Computed values

α-strontium pyrovanadate (P-1, No. 2) was studied in DFT (r2SCAN), where its stiffness matrix element C11 equals 109 GPa, its stiffness matrix element C12 equals 20.7 GPa, its stiffness matrix element C13 equals 37.8 GPa, its stiffness matrix element C22 equals 104 GPa, its stiffness matrix element C23 equals 40.5 GPa and its stiffness matrix element C33 equals 127 GPa.
Within DFT (r2SCAN), F2In (C2/m, No. 12) is found to have a stiffness matrix element C46 of -4.3 GPa.